Simulation summary

compound & space group & functional & result \\
\hline
Ir2PdGa3 & P4/mmm & PBEsol & elastic tensor component C$_{33}$ 246.6 GPa; elastic tensor component C$_{44}$ 52.93 GPa; VRH Poisson's ratio 0.367; longitudinal sound velocity v$_{l}$ (polycrystalline) 4.575 km s⁻¹; transverse sound velocity v$_{t}$ of the polycrystalline aggregate 2.099 km s⁻¹; Debye temperature Θ$_{D}$ from the average sound velocity 292.2 K \\
rhombohedral LuHBr & R$\bar{3}$m, no. 166 & rVV10 & elastic tensor component C$_{33}$ 48.53 GPa; elastic tensor component C$_{44}$ 10.08 GPa; VRH Poisson's ratio 0.294 \\